Simulation summary

With DFT-PBEsol, we obtain for the band of the bend of OH bonded to Si (the highest in wavenumber of 3 such; one mode per cell) at the reacting site after the step O-H* + O-MoOCl3* → (O)2MoOCl2* + HCl (earlier: MoOCl4 binds at O-H and loses Cl as HCl) on amorphous SiO₂ with 4.1 OH/nm² (1.5 nm² cell) (remark: not checked against measurements; one small patch, and a learned potential made the glass; another conformer than in r2SCAN+rVV10; the product may have lower forms; rough, from few k-points) an integrated IR absorption intensity per cell, summed over both in-plane polarisations of 180 km/mol. With PBEsol on HSE06 geometries, we obtain for a nearest-neighbor Ti_Hf–N_O pair in monoclinic hafnium oxide [P2₁/c, no. 14] (charge +2, spin 1/2, on the O site with 3 Hf at a mean 2.08 Å, about C1 symmetry, nucleus: O with 1 N at 1.37 Å, 2 Hf at 2.23 to 2.26 Å and 1 Ti at 2.26 Å, 1.37 Å from the atom with the most spin) an isotropic ¹⁷O hyperfine constant A_iso of -5.04 MHz, a ¹⁷O dipolar hyperfine coupling T (A∥ = a_iso + 2T) of -20.8 MHz, an oxygen-17 quadrupole coupling constant (QCC) of -10.4 MHz and a Voronoi spin population of the atom of 0.125 electrons.